## α-cristobalite SiO2(101) with 4.9 single silanols per nm², band of the O-H stretch of OH bonded to two Hf (one mode per cell) at the reacting site after the step Hf-O-H* + HfCl4 → Hf-O-HfCl3* + HCl (earlier: HfCl4 binds at O-H and loses Cl as HCl, then H2O replaces the grafted group's Cl with OH, releasing HCl (three times)), 1.6 nm² cell
rev-vdW-DF2 results
remark: not checked against measurements; the product may have lower forms
infrared band strength per cell for out-of-plane polarisation: 2.8 km/mol